{"formula": "HCl adsorbate on a dried a-SiO₂ slab with strained, exposed Si and 1.4 free OH groups/nm²", "case": "molecular adsorbate, areal density 0.69 nm⁻²", "xc": "HSE06-D3//r2SCAN+rVV10", "remark": "the same calculation in r2SCAN+rVV10 missed its lab check; one small patch, and a learned potential made the glass; the surface is metastable, as it has a lower form", "ΔE_ads (negative means binding) [eV]": -0.49}